Calculated properties

Crystal, Symmetry, System, Method, Remark, Result
single N-for-O substitution in an amorphous oxide with cation composition In:Ga:Zn = 2:1:3, -, "threefold O site in the pristine host, with Zn at 1.89 Å and In at 2.05 and 2.12 Å", HSE06 (relaxed in HSE06), "a learned potential made the glass; not checked against measurements, and a related check on crystals missed; one site in one model", U_eff 0.44 eV
OH-terminated amorphous SiO2 (4.1 OH nm⁻²), -, "reaction O-H* + RuO4 → O-RuO3(OH)*, at a gas pressure of 10 Pa, in a 1.45 nm² simulation cell", transition-state theory on HSE06-D3(BJ)//r2SCAN+rVV10, r2SCAN+rVV10 missed its lab check on sticking probabilities; one patch of a glass that a learned potential made; the slab has a lower form, "activation energy of the reaction from the adsorbed state, from the local Arrhenius slope at 250 °C 1.35 eV; lg(k/s⁻¹) for the reaction starting from the adsorbed state, 250 °C -2.0; log10 of the site-normalised forward rate (s⁻¹) at 250 °C, reverse step neglected -7.4"
"cleavage of chlorine from surface-bound SiCl2F2, with SiClF2 and Cl both staying adsorbed, on CoSi2(111) terminated by silicon", -, -, optB88-vdW//rev-vdW-DF2, not checked against measurements, ΔE_rxn (species adsorbed separately) -0.66 eV
amorphous Ga2O3 (a-Ga2O3), -, "O atom (bonded to 3 Ga; 2.73 Å from the defect) at an O vacancy holding two H (charge +2; as one H on metal and a hydroxyl; the missing O was bonded to 3 Ga; nearest metals Ga at 1.8 Å, Ga at 1.9 Å, Ga at 2.4 Å, Ga at 3.1 Å and Ga at 3.5 Å)", HSE06 on r2SCAN geometries, such values missed their lab check; a learned potential made the glass, C_Q (e²qQ/h) of ¹⁷O 6.28 MHz
Si, "Fd-3m, no. 227", under hydrostatic tension, r²SCAN, -, minimum Si–Si distance at maximum stress among atoms that are neighbors in the unstrained crystal 2.69 Å; d_max(Si–Si) at peak stress over the neighbour pairs of the undeformed lattice 2.69 Å
Ti2CN, "I41/amd, no. 141", "interstitial silicon (Si_i) diffusion, ordered alloy", RPBE on r2SCAN geometries, not checked against measurements, diffusion barrier along [100] 1.42 eV; barrier to long-range 3D migration 2.49 eV; highest saddle-point energy along the Si diffusion path relative to bulk Si 7.95 eV
gaseous Hdmae, -, name: 2-dimethylaminoethanol, ωB97X-D3(BJ), -, zero-point vibrational energy 4.236 eV
IrAl, "Pm-3m, no. 221", "suspended (110)-oriented film, 0.42 nm in thickness,, 2 monolayers, 300 K, transport along [001]", PBEsol on rescaled r2SCAN geometries, not checked against measurements, ballistic conductance per unit width for a Fermi level shift of -0.2 eV 6.42 G₀/nm; ballistic conductance per unit width for a Fermi level shift of -0.1 eV 6.19 G₀/nm; ballistic conductance per unit width for a Fermi level shift of +0.1 eV 5.44 G₀/nm; ballistic conductance per unit width for a Fermi level shift of +0.2 eV 5.30 G₀/nm